cubic barium boride in Pm$\bar{3}$m, ε$_{biax}$ = +3% in the (111) plane; revPBE+D3(BJ); E$_{strained}$ − E$_{unstrained}$: 19.79 meV/atom; mean in-plane stress σ$_{∥}$ (positive = tensile): 9.324 GPa
orthorhombic MnRb$_{2}$Te$_{2}$ in Ibam, +3% [001]/[100] shear strain; MACE-MPA-0 (machine-learned potential); E$_{strained}$ − E$_{unstrained}$: 1.006 meV/atom; τ: 0.257 GPa
wurtzite aluminium nitride, under uniaxial strain of -2.25% in the [11$\bar{2}$0] direction, other dimensions fixed; MEAM (force field); E$_{strained}$ − E$_{unstrained}$: 5.756 meV/atom; axial stress under uniaxial loading (tensile positive): -8.099 GPa
zinc blende aluminium arsenide, ε$_{biax}$ = +2% in the (111) plane; PET-MAD-S 1.6 (machine-learned potential); E$_{strained}$ − E$_{unstrained}$: 8.795 meV/atom; mean in-plane stress σ$_{∥}$ (positive = tensile): 2.959 GPa
rhombohedral Cd$_{3}$S$_{3}$SeZn in R3m, ε$_{biax}$ = +2.4% in the (10$\bar{1}$0) plane; Stillinger-Weber (force field); E$_{strained}$ − E$_{unstrained}$: 10.95 meV/atom; mean in-plane stress σ$_{∥}$ (positive = tensile): 2.943 GPa
tetragonal zirconium oxide in P4$_{2}$/nmc, ε$_{biax}$ = -0.5% in the (001) plane; SevenNet-l3i5 (machine-learned potential); E$_{strained}$ − E$_{unstrained}$: 0.957 meV/atom; mean in-plane stress σ$_{∥}$ (positive = tensile): -2.620 GPa
2H-indium(III) arsenide, ε$_{biax}$ = +3% in the (0001) plane; PBE; E$_{strained}$ − E$_{unstrained}$: 15.58 meV/atom; mean in-plane stress σ$_{∥}$ (positive = tensile): 2.873 GPa
trigonal HfSSe in P3m1, +2% biaxial strain parallel to (0001), zero out-of-plane strain; PET-OMAD-S+D3(BJ) (machine-learned potential); E$_{strained}$ − E$_{unstrained}$: 8.018 meV/atom; mean in-plane stress σ$_{∥}$ (positive = tensile): 2.891 GPa
monoclinic CaO$_{8}$Ta$_{2}$Zr in C2, -1.5% biaxial strain parallel to (100), zero out-of-plane strain; MACE-MPA-0 (machine-learned potential); E$_{strained}$ − E$_{unstrained}$: 6.784 meV/atom; mean in-plane stress σ$_{∥}$ (positive = tensile): -6.151 GPa
sinoite (disilicon dinitride oxide), ε$_{biax}$ = -1.6% in the (001) plane; PET-MAD-S 1.6 (machine-learned potential); E$_{strained}$ − E$_{unstrained}$: 6.028 meV/atom; mean in-plane stress σ$_{∥}$ (positive = tensile): -4.969 GPa
Ruddlesden-Popper Sr2SnO4 in I4/mmm, -1.6% biaxial strain in the (110) plane; PET-OMAD-S (machine-learned potential); E$_{strained}$ − E$_{unstrained}$: 5.488 meV/atom; mean in-plane stress σ$_{∥}$ (positive = tensile): -3.811 GPa
tetragonal lead titanium oxide, under uniaxial strain of +1.6% in the [110] direction, other dimensions fixed; PET-OMat-S (machine-learned potential) (remark: doubtful: it relaxed to a cell whose proportions differ from the given one's by over 8%); E$_{strained}$ − E$_{unstrained}$: 2.347 meV/atom; axial stress under uniaxial loading (tensile positive): 3.291 GPa
tetragonal perovskite barium titanium oxide, under uniaxial strain of -2% in the [001] direction; rigid-ion Morse (force field) (remark: doubtful); E$_{strained}$ − E$_{unstrained}$: 2.227 meV/atom; axial stress under uniaxial loading (tensile positive): -2.847 GPa
tetragonal Pb$_{2}$Pd in I4/mcm, +4.5% biaxial strain parallel to (001), zero out-of-plane strain; PET-OMat-S (machine-learned potential); E$_{strained}$ − E$_{unstrained}$: 34.48 meV/atom; mean in-plane stress σ$_{∥}$ (positive = tensile): 4.445 GPa
paraelectric LN, ε$_{biax}$ = +1% in the (0001) plane; SevenNet-0 (machine-learned potential); E$_{strained}$ − E$_{unstrained}$: 1.550 meV/atom; mean in-plane stress σ$_{∥}$ (positive = tensile): 2.194 GPa
stannite Cu2HgSiTe4 in I-42m, +0.75% uniaxial strain along [110]; PW91; E$_{strained}$ − E$_{unstrained}$: 0.260 meV/atom; axial stress under uniaxial loading (tensile positive): 0.416 GPa
wurtzite cadmium(II) selenide in P6$_{3}$mc, ε$_{biax}$ = -0.8% in the (11$\bar{2}$0) plane; PBE; E$_{strained}$ − E$_{unstrained}$: 0.757 meV/atom; mean in-plane stress σ$_{∥}$ (positive = tensile): -0.507 GPa
HfZrS4 in P-3m1, -1.6% biaxial strain in the (0001) plane; MACE-MPA-0+D3(BJ) (machine-learned potential); E$_{strained}$ − E$_{unstrained}$: 6.550 meV/atom; mean in-plane stress σ$_{∥}$ (positive = tensile): -3.086 GPa
C15 ZrFe2 in Fd-3m, -1.5% uniaxial strain along [110]; EAM (force field); E$_{strained}$ − E$_{unstrained}$: 2.643 meV/atom; axial stress under uniaxial loading (tensile positive): -4.129 GPa
2H-lead diiodide, ε$_{biax}$ = -1.5% in the (0001) plane; LDA; E$_{strained}$ − E$_{unstrained}$: 1.660 meV/atom; mean in-plane stress σ$_{∥}$ (positive = tensile): -0.459 GPa
monoclinic Mg$_{3}$SSe$_{5}$Zn$_{3}$ in Cm, ε$_{biax}$ = +2.25% in the (001) plane; PET-OMAD-S (machine-learned potential); E$_{strained}$ − E$_{unstrained}$: 7.194 meV/atom; mean in-plane stress σ$_{∥}$ (positive = tensile): 2.094 GPa
monoclinic Ga$_{4}$Se$_{7}$Sn in Pc, under uniaxial strain of -0.5% in the [001] direction; r2SCAN; E$_{strained}$ − E$_{unstrained}$: 0.163 meV/atom; axial stress under uniaxial loading (tensile positive): -0.303 GPa
SnGeSi4 in Imm2, -1.5% biaxial strain in the (001) plane; LDA; E$_{strained}$ − E$_{unstrained}$: 4.591 meV/atom; mean in-plane stress σ$_{∥}$ (positive = tensile): -2.240 GPa
orthorhombic GeO$_{8}$SiSn$_{2}$ in Immm, ε$_{biax}$ = +3% in the (001) plane; rigid-ion Morse (force field); E$_{strained}$ − E$_{unstrained}$: 35.84 meV/atom; mean in-plane stress σ$_{∥}$ (positive = tensile): 17.33 GPa